Computed values

At the RPBE//rev-vdW-DF2 level, the reaction Mo(CH2CHCHCH2)3(g) + 3 chd(g) → Mo(s) + 3 cyclo[CH2CH2CH2CH2CHCH](g) + 3 CH2CHCCH(g) (chd: 1,3-cyclohexadiene) (remark: this method missed its lab check, putting depositions too far uphill) shows a reaction energy from total electronic energies of 1.76 eV, a reaction free energy at 200 °C with each gas at 1 bar of -0.43 eV, a reaction free energy at 300 °C with each gas at 1 bar of -0.86 eV and a reaction free energy at 400 °C with each gas at 1 bar of -1.29 eV.